Crystal; Space group; Theory; Result
trigonal In2AlP2Sb; P3m1; PBEsol; DOS within ~0.2 eV of EF 0.060 states/eV per atom
tetragonal Nb2RuCu; P4/mmm; r²SCAN; "a 3.008 angstrom; unit cell dimension c 6.831 angstrom; mass density 9.418 g/cm3; average nearest-neighbour interatomic distance 2.723 angstrom"